Calculated properties

hydroxylated α-Al2O3(0001), with 15.3 bridging OH per nm², reaction O-H* + ZrI4 → O-ZrI3* + HI (first ligand exchange), 1.37 nm² cell | transition-state theory on RPBE//r2SCAN+rVV10 (remark: r2SCAN+rVV10 missed its lab check on barriers; a higher saddle may lie on the way; a lower path may exist) | base-10 log of the elementary-step rate constant, in s⁻¹, from the adsorbed initial state at 100 °C -6.0 | base-10 log of the elementary-step rate constant, in s⁻¹, from the adsorbed initial state at 200 °C -1.9 | base-10 log of the elementary-step rate constant, in s⁻¹, from the adsorbed initial state at 300 °C 0.7 | base-10 log of the elementary-step rate constant, in s⁻¹, from the adsorbed initial state at 400 °C 2.6
amorphous In-Ga-Zn oxide (In:Ga:Zn = 5:1:3), O atom (bonded to 1 In and 3 Zn; 3.78 Å from the defect) at an O vacancy holding one H (charge -1; as H on metal; the missing O was bonded to 1 In, 1 Ga and 1 Zn; nearest metals Zn at 1.5 Å, In at 2.1 Å, Ga at 2.5 Å, Zn at 3.3 Å and Zn at 3.4 Å) | LAK on r2SCAN geometries (remark: such values missed their lab check; a learned potential made the glass; it may ionize in a larger cell; metals trap two of the electrons, and in HSE06 such forms are almost never as stable as charge +1; the sign means little, as η is near 1) | ¹⁷O quadrupole coupling C_Q (eQV_zz/h) 1.25 MHz
rutile stannic oxide, In–H defect pair (In_Sn–Hᵢ), charge +1, spin 1/2, about C1 symmetry, nucleus: Sn with 6 O at 2.01 to 2.18 Å, 2.18 Å from the atom with the most spin | PBEsol on HSE06 geometries (remark: the isotropic part lacks core polarization) | a_iso(¹¹⁹Sn) 132 MHz | anisotropic ¹¹⁹Sn hyperfine coupling constant b (A∥ = a + 2b) 3.34 MHz
regular Si-Si bond with added OH near the interface of Si4O5N2 on Si(001), 1.0 Å from interface 1 on the Si side | r²SCAN (remark: one site in one model; a lower structure may be missing; not checked against measurements) | passivation reaction energy (negative if exothermic) exchanging atoms with O₂ molecules and H₂ molecules at a Fermi level at mid-gap of Si -3.47 eV | E(products) − E(reactants) for passivation by H₂O yielding 1/2 H₂, with ε_F at silicon midgap -0.99 eV
HfZrO₄ (HZO) [Pc], Ga–Ti defect pair (GaHf–TiHf), polar orthorhombic phase, Hf and Zr in alternate (001) planes, charge 0, spin 1/2, about C1 symmetry, nucleus: O with 2 Hf at 2.06 to 2.13 Å and 1 Zr at 2.17 Å, 4.77 Å from the atom with the most spin | DD-PBE0 on HSE06 geometries (remark: a lower, rearranged state exists) | isotropic ¹⁷O hyperfine constant A_iso -5.38 MHz | uniaxial hyperfine constant b of the oxygen-17 nucleus (A∥ = a + 2b) -5.33 MHz | electric quadrupole interaction constant eQV_zz/h of O-17 1.08 MHz | Voronoi spin population of the atom 0.030 electrons
amorphous In-Ga-Zn-O (In:Ga:Zn = 3:2:1), In atom (bonded to 5 O at 2.07 to 2.23 Å), quenched structure 3, no defects | r2SCAN with semicore states (remark: such values missed their lab check, which had only other elements; a learned potential made the glass) | ¹¹⁵In C_Q 289 MHz
the reaction H2* + Cl* → HCl* + H* on Ni-terminated δ-Ni2Si(100) (axes b < a < c) precovered with 5.7 Cl per nm², 1.05 nm² cell | RPBE//rev-vdW-DF2 (remark: an adsorbed state may be short-lived) | reverse reaction barrier with respect to separately adsorbed products 0.72 eV
a-InGaO (In:Ga = 2:1), In atom (bonded to 6 O; 3.82 Å from the defect) at interstitial H (charge +1; as a hydroxyl; nearest metals In at 2.5 Å, In at 2.7 Å, Ga at 2.7 Å, In at 2.7 Å and In at 2.9 Å) | r²SCAN (remark: not checked against measurements; a learned potential made the glass; without the cell's charged background, about 0.2 eV higher per unit of positive charge; with the core hole its sign may differ) | initial-state In 1s core-level shift (CLS) from the mean In binding energy in the defect-free film -0.19 eV | In 1s binding energy shift without final-state effects, relative to the same atom in the absence of the defect 0.02 eV
a-InGaO (In:Ga = 3:1), H atom (neighbours In at 1.84 Å (which has 5 O), In at 2.06 Å (5 O); nearest O at 2.44 and 2.75 Å) at interstitial H (charge -1; as H on metal; nearest metals In at 1.8 Å, In at 2.1 Å, In at 2.8 Å, In at 2.9 Å and In at 3.5 Å) | HSE06 on r2SCAN geometries (remark: such values missed their lab check, which had only other elements; a learned potential made the glass; usually not the lowest form at this charge) | C_Q(²H) 0.055 MHz | EFG asymmetry parameter η 0.20
single Ir adatom at an A step (with a square microfacet) of Pd(111) | GGA-PBEsol (remark: the adatom is metastable, as it's lower once it enters or rearranges the surface; functionals disagree on its spin) | nearest-neighbor Pd distance at the step foot 2.49 Å | QTAIM charge at the foot of the step -0.01 e | magnitude of the Hirshfeld-partitioned spin moment at the step foot 0.45 Bohr magnetons
Ni2AuSn4 [R-3m], averaged over orientations, single crystal with fully diffuse surfaces | r2SCAN with spin–orbit coupling + a Boltzmann size-effect model (remark: not checked against measurements; its bulk resistivity comes from a calculation that missed its lab check) | ρ_film (5 nm, 295 K) 28.0 μΩ·cm | ρ_film (10 nm, 295 K) 20.3 μΩ·cm | ρ_film (20 nm, 295 K) 16.1 μΩ·cm | ρ_film (50 nm, 295 K) 13.6 μΩ·cm
gas-phase protolysis NbCp(CO)4 + HCl → NbCl(CO)4 + CpH | PBE0-D3(BJ)//ωB97X-D3(BJ) (remark: the same calculation in ωB97M-V missed its lab check on transition metals' reaction enthalpies) | heat of reaction ΔH at 298 K 102.1 kJ mol⁻¹
MgO [Fm-3m], Li on Mg's site next to Sc on Mg's site, charge +1, spin 1/2, about Cs symmetry, nucleus: Sc with 6 O at 2.06 to 2.13 Å, part of the defect, 3.6 Å from the atom with the most spin | DD-PBE0 on HSE06 geometries (remark: transition-metal guests' couplings missed their lab check; HSE06, which gave the structure, may spread the hole too far) | scandium-45 isotropic hyperfine constant -0.59 MHz | axial anisotropic part b of the scandium-45 hyperfine tensor (A∥ = a + 2b) 0.34 MHz
O2 adsorbed on Ge(110), with one H on each top Ge atom, coverage 0.74 per nm², intact | HSE06-D3//r2SCAN+rVV10 (remark: not checked against measurements; at best metastable, as a reacted form is lower in r2SCAN+rVV10) | adsorption energy, negative when adsorption is favourable -0.08 eV
N(CH₃)₄⁺-assisted Ge–Si cleavage by aqueous OH⁻ in the Ge(SiH₃)₃-SiH₃ model of SiGe, 3 more waters included explicitly, 1 mol dm⁻³ etchant with its components already associated, proceeds directly with no adduct | ωB97M-V/C-PCM//B3LYP-D4 (remark: this method missed its lab check; the change with temperature is unreliable; ωB97M-V's barriers for Ge and SiGe are far above those from measured etch rates) | log10 of the per-bond transition state theory rate in s⁻¹ at 80 °C with 1 M preformed etchant complex -7.2
wurtzite zinc(II) oxide, N–S defect pair (NO–SO), lowest-energy structure taken separately for each charge | HSE (remark: not checked against measurements) | P_min (q = 0), lowest principal value of the elastic dipole tensor P_ij (P > 0 for expansion) 9.2 eV | intermediate principal elastic dipole component, charge 0 (sign convention: positive = expansive) 13.1 eV | highest principal component of the elastic dipole tensor, P_max (charge state 0, positive for expansion of the host) 13.3 eV
Zn diffusion along the fcc Cu Σ3[1-10](111) STGB | r²SCAN (remark: this method missed its lab check) | substitutional Zn energy relative to the most stable Zn site there 0.00 eV | energy of the Zn_Cu–V_Cu pair relative to the most stable Zn state there 1.10 eV
elementary step SiBr₃CH₃(ad) → SiBr₃(ad) + CH₃(ad) on TiSi(210) terminated by Si atoms (axis order b < c < a) | harmonic transition-state theory on rev-vdW-DF2 (remark: this method missed its lab check on barriers; only an estimate, as no saddle converged) | log10 of the forward rate constant in s⁻¹ at 200 °C 6.2 | log10 of the forward rate constant in s⁻¹ at 300 °C 7.4 | log10 of the forward rate constant in s⁻¹ at 400 °C 8.2 | log₁₀(k_−1/s⁻¹), reverse step, per site with θ = 1 for each reacting adsorbate, T = 300 °C 0.5 | base-10 logarithm of the reactive sticking coefficient at 300 °C -2.9
subsurface interstitial B under the Si-terminated PtSi(011) surface, axes b < a < c, 1.3 B atoms/nm², most stable site up to 2.37 Å deep | RPBE on rescaled rev-vdW-DF2 geometries (remark: the same calculation in rev-vdW-DF2 missed its lab check on pure metals; a host atom moved far off its site) | E_abs(B) vs. BH₃(g) − 3/2 H₂(g) (exothermic if < 0) 1.06 eV
α-cristobalite SiO2(101) with 2.4 OSiMe3 and 2.4 OH per nm², Cl atom (in Cl2OS; bonded to S; Cl-S 2.43 Å) of reacted SOCl2 (turned into CH3Cl2OS (with CH3 from the slab, on Si)), coverage 0.61 per nm² | r2SCAN on r2SCAN+rVV10 geometries (remark: one of several forms of this termination; other products may be lower) | ground-state partial charge on Cl from Bader analysis -0.58 e | net Bader charge of the core-ionized chlorine atom, core-hole charge included 0.07 e | Bader electrons gained by the adsorbate upon core-hole creation (overestimates the charge transfer) 0.18
aqueous cleavage of the Ti-N bond of Ti(OOH)(OH)2-NHTi(OH)3 (a cluster model of titanium nitride in peroxide) by F⁻, microsolvated by 3 extra waters, 1 mol/L etchant, metal binds the entering ligand first | B3LYP-D4/C-PCM (remark: this method missed its lab check; the metal has fewer neighbors than in many solids, so may react far more easily than its film; the metal may hold too few waters; ωB97M-V's barriers on metals are below measured ones; forms with a further bridge, which can be much lower, were left out) | Gibbs free energy rise ΔG (25 °C, between the two barrier-defining points of ωB97M-V) 4.7 kJ mol⁻¹
amorphous In-Ga-Zn-O (In:Ga:Zn = 3:1:1), In atom (with a share of the trapped electrons; neighbours O at 2.23, 2.29, 2.30 and 2.39 Å; nearest metal In at 3.07 Å; 1.78 Å from the defect) at an O vacancy with one H 2.2 Å away (charge -1; as H on metal; the missing O was bonded to 4 In; the metals nearest to the vacant site are In at 1.8 Å, In at 2.0 Å, In at 2.4 Å, In at 2.6 Å and In at 3.7 Å) | r²SCAN (remark: such values missed their lab check, which had only other elements; a learned potential made the glass; it may ionize in a larger cell; metals trap two of the electrons, and in HSE06 such forms are almost never as stable as charge +1) | ¹¹⁵In C_Q 233 MHz | EFG asymmetry parameter η 0.19
wurtzite AlN [P63mc], C on Al's site, charge 0, Cs symmetry | HSE06 at r2SCAN's lattice | mean separation of the defect's carbon atom from 3 neighbouring nitrogen atoms 1.484 Å
t-ZrO₂ (001) slab in vacuum (P42/nmc, 2 cation layers), indexed in a 3.6 × 3.6 × 5.2 Å basis, double-sided H₂O adsorption, 2 per side per 26 Å² cell | r2SCAN+rVV10 (remark: not checked against measurements; it may have no barrier to the lower form; sensitive to the arrangement of H; only metastable; the k-mesh can miss a band edge) | ionization energy (IE) on the side with the higher vacuum energy 5.85 eV | E_vac − E_VBM at the surface with the lower E_vac 5.23 eV | electron affinity (E_vac − E_C), higher-E_vac face 1.57 eV | lower-vacuum-level-side electron affinity 0.95 eV | computed energy band gap (counting any surface states) 4.3 eV
decomposition of adsorbed W(C₆H₆)₂ to adsorbed W(C₆H₆) and adsorbed C₆H₆ on the W(110) surface | rev-vdW-DF2 (remark: this method puts whole depositions too far uphill; an adsorbate's ring lies on the surface, and has nearly left its metal) | reaction energy relative to isolated adsorbed species, without coadsorbate interactions -4.34 eV
GaF3(01-12) at its fivefold site, ligand transfer F* + SiHCl(CH3)2 → H* + SiFCl(CH3)2, which hands H to a top Ga atom (originally bonded to 5 F), 2.01 nm² cell | transition-state theory on RPBE//r2SCAN+rVV10 (remark: r2SCAN+rVV10 missed its lab check on barriers; a lower path may exist) | log10(rate/s⁻¹) per free site, from the gas at 1 Torr and 150 °C -16.8 | log10(rate/s⁻¹) per free site, from the gas at 1 Torr and 250 °C -13.7 | log10(rate/s⁻¹) per free site, from the gas at 1 Torr and 350 °C -11.6
Si–N bond cleavage in the silicon nitride cluster model Si(NH₂)(OH)₂-NH₂ by HF with HCl in aqueous solution, 3 additional explicit water molecules, 1 M preassociated etchant, associative pathway | ωB97M-V/SMD//B3LYP-D4 (remark: this method missed its lab check; the change with temperature is unreliable; ωB97M-V's Si-N barriers are far below those from measured etch rates) | Gibbs free energy barrier at 80 °C (largest rise from the reactants or any preceding minimum) 40.0 kJ mol⁻¹ | log10 of the per-bond transition state theory rate in s⁻¹ at 80 °C with 1 M preformed etchant complex 6.9
Pt atom occupying an Ti site in amorphous Ti₄₇N₃₃O₂₀, sample mean, one value per site | PBEsol on r2SCAN geometries (remark: not checked against measurements; a learned potential made the glass) | formation energy of the substitutional atom, bulk Pt and Ti references 3.88 eV
HF₂⁻ attack on a Ge(OH)-OGeOH cluster representing GeO with Ge–O bond rupture in aqueous medium, 3 additional explicit water molecules, 1 M etchant, associative mechanism | PBE0-D3(BJ)/SMD//B3LYP-D4 (remark: this method missed its lab check; no saddle was found, so a constrained structure stands in for it; in ωB97M-V/SMD it lies below a neighboring minimum, so is no barrier from that side) | Gibbs energy of activation for TS1 measured from the separated reactants (Ge-F formation and H transfer, 25 °C) 25.3 kJ mol⁻¹
cubic Y2O3 [Ia-3], N on O's site next to a vacancy of Y, charge 0, spin 1, on the Y site with 6 O at a mean 2.28 Å, about C1 symmetry, nucleus: O with 4 Y at 2.29 to 2.31 Å, 3.06 Å from the atom with the most spin | HSE | net p-electron spin within the atom's projector augmented-wave sphere 0.011 electrons
gaseous SiMeI2, name: diiodo(methyl)silicon | binary-encounter-Bethe (BEB) theory on Hartree-Fock orbitals with an ωB97M-V threshold (remark: this method missed its lab check) | maximum total ionisation cross section by electron impact 16.5 Å²
a-InGaO (In:Ga = 1:1), O atom (of a hydroxyl; neighbours Ga at 1.95 Å (which has 5 O), In at 2.16 Å (5 O); H at 0.975 Å; 0.98 Å from the defect) at interstitial H (charge +1; as a hydroxyl; nearest metals Ga at 2.4 Å, Ga at 2.4 Å, In at 2.8 Å, In at 2.9 Å and Ga at 3.0 Å), convolved with a 1 eV broadening function, energies calibrated on the observed peak of ZnO | r2SCAN with half a core hole (remark: such values missed their lab check; a learned potential made the glass; includes a lasting rearrangement of the glass) | O K-edge XANES onset energy at σ = 0.25 Mb 533.42 eV | O K-edge XAS centroid (528–548 eV) 540.30 eV | photon energy of the 1st of 2 absorption maxima at the oxygen K edge 536.6 eV | O K-edge NEXAFS peak energy (2nd peak out of 2) 541.2 eV